Computed values

hydrogen ingress at the Si/Ti-terminated (210) face of TiSi, axes b < c < a, 1.0 H atoms/nm², from its most stable site on the surface to that up to 2.15 Å deep, no tunneling
functional: r²SCAN+rVV10 + harmonic transition-state theory on rescaled rev-vdW-DF2 geometries and vibrations
remark: not checked against measurements
log10 of the rate constant in s⁻¹ (200 °C): 7.1
log10 of the rate constant in s⁻¹ (300 °C): 8.1
log10 of the rate constant in s⁻¹ (400 °C): 8.9